{"compound": "free-standing ZrO2 slab (parent phase: polar orthorhombic Pca21, orientation: (001), cation layers: 6)", "system": "polar axis c, 1×2 cell, 2 OH⁻ on the positive face and 2 H⁺ on the negative face, doped with 1 La for Zr plus 1 interstitial H per 53 Å² cell, dopants in the outermost cation layer at the positive face", "method": "r2SCAN+rVV10", "remark": "not checked against measurements", "mean effective coordination number (ECoN) of La": 5.3, "average length of the bonds formed by lanthanum [Å]": 2.423, "average Bader charge on the lanthanum atoms [e]": 2.17, "d_min(La–H) [Å]": 3.25, "mean per-bond change in bond vector at large distances from the dopants [Å]": 0.01}
{"compound": "vacuum-separated HfO2 (101) slab containing 6 cation planes and constructed from the tetragonal structure (space group P42/nmc)", "system": "Miller indices on a 3.6 × 3.6 × 5.2 Å lattice, 2 H2O on both surfaces, 2 La dopant(s) on Hf sites + 1 O vacancy per 45 Å², dopants in the central layers of the film", "method": "r2SCAN+rVV10", "remark": "not checked against measurements; the doped film is only metastable", "mean effective coordination number (ECoN) of La": 7.7, "average length of the bonds formed by lanthanum [Å]": 2.436, "average Bader charge on the lanthanum atoms [e]": 2.16, "minimum La–La separation [Å]": 3.81, "minimum La–oxygen vacancy separation [Å]": 4.05, "mean per-bond change in bond vector at large distances from the dopants [Å]": 0.12}